DFT results

At the HSE06 on r2SCAN geometries level, an In atom (bonded to 5 O and 1 H; to 5 O without the defect; 1.96 Å from the defect) at interstitial H (charge -1; as H on metal; nearest metals Ga at 1.6 Å, In at 2.0 Å, Ga at 2.9 Å, Ga at 3.1 Å and Ga at 3.1 Å) in low-density amorphous InGaZnO4 (5.24 g/cm³) (remark: such values missed their lab check, which had only other elements; a learned potential made the glass; usually not the lowest form at this charge; the sign means little, as η is near 1) shows a quadrupole coupling constant C_Q of ¹¹⁵In of 116 MHz.